- VCr$_7$ (space group I4/mmm), under an applied pressure of 2 GPa: HISS computed band gap 0.00 eV
- B-type yttrium sesquioxide, ε$_{biax}$ = +3% in the (010) plane: DFT-HSE06 computed band gap 5.44 eV; vs observed: unstrained Y2O3 (Ia-3): band gap 5.6 eV (approximate)
- SnMo3S2Te6 (space group P3m1): r2SCAN+rVV10 computed band gap 0.00 eV
- Ba$_2$InBi$_5$ (space group I4mm): DFT-HSE06 computed band gap 0.00 eV
- W3MoSi2 (space group Fmm2): DFT-PBEsol computed band gap 0.00 eV
- MoRuCo4 (space group F-43m): DFT (LDA) computed band gap 0.00 eV
- SnSiGe$_2$ (space group Pmm2): DFT (LDA) computed band gap 0.00 eV
- Mg3V2S8 (space group R-3m): TASK computed band gap 1.18 eV
- Ti$_6$RuBi (space group Pm-3), under an applied pressure of 6 GPa: HSEsol+SOC computed band gap 0.00 eV
- Bi2O3 (space group P-421c), -1% biaxial strain in the (001) plane: DFT-HSE06 computed band gap 2.61 eV; vs observed: unstrained Bi2O3 (β, tetragonal, P-421c): band gap 2.58 eV
- V$_5$MnNi$_4$ (space group P4/mmm): DFT-PBEsol computed band gap 0.00 eV
- Cu$_3$Sc$_3$SiSe$_8$ (space group P-4), lattice fixed to that of Cu$_3$Ga$_3$SiSe$_8$: LC-ωPBE computed band gap 7.40 eV
- ZnSnS$_3$ (space group R-3): BEEF-vdW computed band gap 1.33 eV
- Al$_7$PSb$_6$ (space group I-4m2), +1% [100] uniaxial strain: DFT-HSE06 computed band gap 1.39 eV
- CdHg$_3$Zn$_4$Se$_8$ (space group P3m1), ε$_{biax}$ = -1.6% in the (10-10) plane: DFT (LDA) computed band gap 0.00 eV
- V$_4$WCr$_3$N$_4$ (space group Amm2), lattice fixed to that of Nb$_4$WCr$_3$N$_4$: DFT-HSE06 computed band gap 0.00 eV
- LaCoZn$_3$ (space group Pm-3m), under an applied pressure of 5 GPa: PBEsol+DMFT computed band gap 0.00 eV
- GeTiO$_3$ (space group P4mm): OFR2 computed band gap 1.68 eV
- Ni2F5 (space group C2/c): DFT-HSE06 computed band gap 0.00 eV
- CaPt$_2$Au$_4$ (space group I4/mmm), -1.2% [110] uniaxial strain: DFT-r2SCAN computed band gap 0.00 eV
- vanadium disilicide (space group I4/mmm): DFT-HSE06 computed band gap 0.00 eV; vs observed: VSi2 (P6222): band gap 0 eV (a metal, no gap)
- A15 Ti3Ir (space group Pm-3n), +2% uniaxial strain along [001], other dimensions held: DFT-HSE06 computed band gap 0.00 eV; vs observed: unstrained Ti3Ir (A15, Pm-3n): band gap 0 eV (a metal, no gap)
- LaTiPt$_2$Ge$_2$ (space group P-3m1), lattice fixed to that of LaTiNi$_2$Ge$_2$: BLYP computed band gap 0.00 eV
- cesium indium bismuth iodide Cs2InBiI6 (space group R-3, #148): DFT-PBEsol computed band gap 0.48 eV